Simulation summary

[r2SCAN ΔSCF on r2SCAN+rVV10 geometries] a-HfO2 with F coverage of 6.7 nm⁻², Cl atom (bonded to Hf, and to Hf of the surface) of intact adsorbed HfCl4, surface coverage 0.84 nm⁻² (remark: its lab check passed, but had no case like this; one small patch, and a learned potential made the glass; the surface is metastable, as it has a lower form; a bond of the surface opens): Cl 2p3/2 binding energy (referenced to the vacuum level of the adsorbate-free surface, calibrated to one measured line) = 204.19 eV